Computed values

| crystal | case | functional | remark | area-normalised count of contacts from film oxygen to electrode tungsten [per nm²] | closest O(film)···W(electrode) contact [Å] | average O(film)–W(electrode) bond length [Å] | area-normalised count of contacts from film hafnium to electrode tungsten [per nm²] | closest Hf(film)···W(electrode) contact [Å] | average Hf(film)–W(electrode) bond length [Å] |
|---|---|---|---|---|---|---|---|---|---|
| W/o-HfO2/W stack in short circuit ((001)-oriented Pca2_1 film, (110)-oriented metal) | 8 cation planes thick, bcc W strained to fit the film, abrupt single-domain model, polarization counted from cubic fluorite, with 1 O added for each outermost cation at its top interface, polarized toward the top interface, at the interface that the polarization points toward | r2SCAN+rVV10 | not checked against measurements | 29.3 | 2.03 | 2.18 | 30.6 | 2.99 | 3.44 |